First-principles data

We ran rev-vdW-DF2 on the reaction CH3* → CH2* + H* on Mo(110) precovered with 7.1 CH3 per nm² (1.12 nm² cell) (remark: this method missed its lab check on clean surfaces' barriers; the layer rearranges into a higher form than its reference, and a lower one may exist) and found that its reverse activation barrier from the separately adsorbed products is 0.95 eV.

When gaseous Ru(EtCp)(CO)2 (name: dicarbonyl(ethylcyclopentadienyl)ruthenium) is calculated with binary-encounter-Bethe (BEB) theory on Hartree-Fock orbitals with an ωB97M-V threshold (remark: not checked against measurements; Hartree-Fock's electronic state may differ from DFT's), the peak total electron-impact ionization cross section is 25.2 Å² and the electron energy at the peak of the ionization cross section is 81 eV.

We ran r2SCAN+rVV10 on NF3 on unpassivated, bare Pt(111) (not dissociated, surface concentration 0.94E14 cm-2) (remark: at best metastable, as a reacted form is lower in r2SCAN+rVV10) and found that its shortest bond from adsorbate N to surface Pt is 2.26 Å and its largest change in F-N bond length on adsorption is -0.004 Å.

We ran DFT (PBEsol) on Al on Ga's site next to a vacancy of Ga in zinc-blende GaAs in F-43m (in the lowest form on its migration path) (remark: a rival form or path lies close; the same calculation in r2SCAN missed its lab check) and found that its relaxation volume (charge -3, Fermi level at the valence band top) is -18.4 Å³ and its relaxation volume (charge -3, Fermi level at the conduction band bottom) is -69.8 Å³.

We ran harmonic transition-state theory on optB88-vdW//rev-vdW-DF2 on Mo(CO)6* → Mo(CO)5* + CO* on Si-terminated tetragonal MoSi2(112) (remark: the same calculation in rev-vdW-DF2 missed its lab check on barriers) and found that its log10 of the forward rate constant in s⁻¹ (200 °C) is 4.8, its log10 of the forward rate constant in s⁻¹ (300 °C) is 6.1, its log10 of the forward rate constant in s⁻¹ (400 °C) is 7.0, its log10 of the backward rate constant in s⁻¹ (300 °C, per site at unit coverages) is 1.4 and its log10 of the reaction probability per collision from the gas (300 °C) is -6.9.

When one Na interstitial in FSG (SiOF) with 7% F (defect charge +1, E_F at mid-gap, mean over cells (lowest-energy site in each)) is calculated with DD-PBE0 on r2SCAN geometries (remark: not checked against measurements; the glass is a bond-switching model), the solution energy (against a free Na atom) is -3.56 eV.

When the reaction [C2H5S]* + HfCl4 → Cl* + [C2H5S]HfCl3* at a full inhibitor layer of ethanethiol (bound by EtSH → C2H5S* + ½ H2; 6.1 per nm²), less one molecule per cell, on bare W(110) (1.48 nm² cell) is calculated with rev-vdW-DF2//r2SCAN+rVV10 (remark: not checked against measurements; the top may be a constrained point on the way into the layer), the transition-state energy (relative to the separated reactants) is 0.18 eV.

When a Ga atom (neighbours O at 1.79, 1.82, 1.85 and 1.89 Å; nearest metal Ga at 3.08 Å; 3.15 Å from the defect) at interstitial H (charge 0; as H on metal; nearest metals Zn at 1.8 Å, Ga at 2.4 Å, Ga at 2.6 Å, Ga at 3.1 Å and Ga at 3.3 Å) in amorphous In-Ga-Zn oxide (In:Ga:Zn = 1:3:2) is calculated with HSE06 on r2SCAN geometries (remark: a learned potential made the glass; this method's Ga and In couplings were 30 to 70% too small in two measured radicals; the isotropic part lacks core polarization; this form is never the stable one in HSE06), the isotropic ⁶⁹Ga hyperfine coupling is -20.1 MHz, the principal ⁶⁹Ga hyperfine value (smallest in size) is -18.8 MHz, the principal ⁶⁹Ga hyperfine value (middle in size) is -20.3 MHz and the principal ⁶⁹Ga hyperfine value (largest in size) is -21.1 MHz.

We ran rev-vdW-DF2 on r2SCAN+rVV10 geometries on one H2 molecule in amorphous SiO2 (remark: not checked against measurements; a learned potential made the glass) and found that its solution energy at the lowest site (from the free gas, negative if bound, median over 5 cells) is -0.14 eV.

When a Ga atom (bonded to 5 O; 3.45 Å from the defect) at an O vacancy (charge 0; the missing O was bonded to 1 In and 2 Ga; nearest metals Ga at 1.4 Å, In at 1.7 Å, Ga at 2.9 Å, Zn at 3.3 Å and Ga at 3.4 Å) in amorphous In-Ga-Zn oxide (In:Ga:Zn = 1:2:1) is calculated with r2SCAN meta-GGA (remark: not checked against measurements; a learned potential made the glass; with the core hole its sign may differ), the initial-state Ga 1s binding-energy shift (relative to its element's mean in the defect-free film) is -0.01 eV and the initial-state Ga 1s binding-energy shift (relative to the same atom without the defect) is -0.12 eV.

When MoO2Cl2 adsorbed on a full inhibitor layer of butanethiol (bound by BuSH → C4H9S* + ½ H2; 5.7 per nm²), less one molecule per cell, on bare Ru(0001) (1.57 nm² cell) is calculated with transition-state theory on r2SCAN+rVV10 (remark: not checked against measurements; it binds more strongly between the inhibitors; the adsorbed precursor is ionized, so this holds only at about one per cell; with estimated vibrations), the Arrhenius activation energy of molecular desorption (400 °C) is 0.84 eV, the log10 of the prefactor of molecular desorption in s⁻¹ (400 °C) is 16.4, the log10 of the rate constant of molecular desorption in s⁻¹ (250 °C) is 8.3, the log10 of the rate constant of molecular desorption in s⁻¹ (400 °C) is 10.1 and the log10 of the rate constant of molecular desorption in s⁻¹ (550 °C) is 11.3.

When Ge (Fd-3m) with Al on 3.12% of the Ge sites (1.4×10²¹ cm⁻³) (periodic array of neutral dopants, at the undoped r2SCAN lattice, no spin-orbit coupling, conduction band edge taken at L) is calculated with r2SCAN meta-GGA (remark: not checked against measurements), the Fermi level below the valence band edge (undoped host with as many holes in rigid bands) is 0.495 eV and the density of states at the Fermi level (undoped host with as many holes in rigid bands) is 4.8e+21 per eV per cm³.